Calculated properties

Crystal; System; Theory; Remark; Molecular adsorption energy (negative if bound) [eV]
bare W(110) surface; "MoCl5 adsorbed on a full inhibitor layer of acetone (bound by acetone → C3H5O* + ½ H2; 4.7 per nm²), 1.48 nm² surface unit cell"; rev-vdW-DF2//r²SCAN+rVV10; "not checked against measurements; the adsorbed precursor is ionized, so this holds only at about one per cell"; -1.53
amorphous SiO2 with 4.1 OH/nm²; "hydridodimethylaluminium adsorbed on a full inhibitor layer of (dimethylamino)trimethylsilane (bound by SiMe3(NMe2) + H* → SiC3H9* + C2H7N; 2.8 per nm²), 1.45 nm² surface unit cell"; HSE06-D3(BJ)//r²SCAN+rVV10; "not checked against measurements; one patch of a glass that a learned potential made; the slab has a lower form"; -0.71
amorphous HfO2 surface of 6.7 OH/nm² carrying the O-MoOF3* product of the MoOF4 step O-H* + MoOF4 → O-MoOF3* + HF; H2 adsorbed, 1.19 nm² surface unit cell; HSE06-D3(BJ)//r²SCAN+rVV10; "not checked against measurements; one patch of a glass that a learned potential made; the precursor's own reaction is doubtful"; -0.11
clean TiN(100) surface; "MoO2Cl2 adsorbed on a full inhibitor layer of isopropanol (bound by iPrOH → C3H7O* + ½ H2; 5.0 per nm²), less one molecule per cell,, 1.78 nm² surface unit cell"; rev-vdW-DF2//r²SCAN+rVV10; "not checked against measurements; it binds more strongly between the inhibitors"; -1.22